Computed values

When the point defect V_{O}⁰ (site 2 of 5) in monoclinic CrPO₅ (Cc) (calculated in a cell of 28 atoms) is calculated with PBEsol, the cell spin magnetic moment is 6 μB and the largest atomic spin magnetic moment is 1.971 μB.
When the point defect Al_{Pt} (7-fold site) in triclinic Nb₄Pt₅Sn₅ (P1) (on 1 of 10 sublattice sites) is calculated with HSE06 (remark: doubtful: the moment doesn't fit the electron count, so bands are partly filled on this k-mesh), the calculated widest DOS gap near the Fermi level E_F is 0.315 eV, the calculated E_LUMO − E_HOMO is 0.000 eV, the cell spin magnetic moment is 1.5 μB and the largest atomic spin magnetic moment is 0.532 μB.
We ran r2SCAN on rhombohedral CoPd₂Ni₅ (R3m) (remark: doubtful: it includes the strain energy of another functional's geometry) and found that its ΔE_f is 0.08 eV/atom.
We ran r2SCAN on the point defect Sc_{Pd}⁰ (site 3 of 4) in tetragonal ScPd₉Ag₂ (P4/mmm) (calculated in a cell of 24 atoms) and found that its avg. 1NN radial relaxation around the defect (+ outward, − inward) is -0.013 Å and its displacement d_max of the most displaced host atom is 0.043 Å.
When the (100) surface of Pd2Si (P4/nmm) (9.3 Å film) is calculated with LDA, the average DOS within approximately ±0.2 eV of the Fermi level is 0.299 states/eV per atom.
We ran PET-OMat-S (machine-learned potential) on orthorhombic HfTiZrNi₄Si₄ (Imm2) and found that its transverse elastic wave velocity in the polycrystal is 3.735 km/s and its Debye temperature Θ_D from the average sound velocity is 514.8 K.
We ran r²SCAN+rVV10 on B2 FeSi (110) (5.8 Å thick layer) and found that its average DOS within approximately ±0.2 eV of the Fermi level is 0.646 states/eV per atom.
When monoclinic Na₂HOBr (010) (P2₁/m) (3.7 Å thick layer) is calculated with r2SCAN (remark: doubtful: this method may have relaxed the cell to another structure than the given one), the E_vac − E_CBM is 1.81 eV.
We ran MGGAC on rhombohedral AgSnCl₃ (10-10) (R-3) (4.1 Å thick layer) and found that its ionization potential is 6.66 eV.
When the point defect Cu_{In}⁰ (4-fold site) in cubic Cu₃In₇ (Im-3m) (calculated in a cell of 40 atoms) is calculated with PBEsol, the average DOS within approximately ±0.4 eV of the Fermi level is 0.381 states/eV per atom.
We ran HSE06 on Cd substituting for Ti in CaTi2O4 (Cmcm) (1 in 12) (remark: doubtful: the cell isn't fully relaxed) and found that its average DOS within approximately ±0.4 eV of the Fermi level is 0.047 states/eV per atom.
When the point defect V_{Zr}⁰ in cubic Sr₂ZrAlO₆ (Fm-3m) (calculated in a cell of 40 atoms) is calculated with HSE06, the average DOS within approximately ±0.4 eV of the Fermi level is 0.573 states/eV per atom.
We ran WC on rhombohedral Ca₄Pt₃ (10-11) (R-3m) (8.3 Å thick layer) and found that its work function φ is 2.40 eV.
When Zn2HgO3 (C2/m) is calculated with MACE-MPA-0 (machine-learned potential), the arithmetic mean of the Voigt and Reuss shear moduli is 31.46 GPa, the VRH Young's modulus is 87.02 GPa, the Poisson's ratio (Hill) is 0.383, the longitudinal wave velocity of the polycrystalline aggregate is 4.476 km/s, the transverse elastic wave velocity in the polycrystal is 1.948 km/s and the Debye temperature Θ_D from the average sound velocity is 281.0 K.
We ran HSE06 on Sr₂Sb₂O₇ weberite and found that its calculated widest DOS gap near the Fermi level E_F is 3.409 eV and its calculated E_LUMO − E_HOMO is 3.409 eV. Experiment gives it a band gap of 4.0 eV (weberite).
When LaCu2O4 (I41/a) is calculated with HSE06, the net spin moment is 0.14 μB/atom.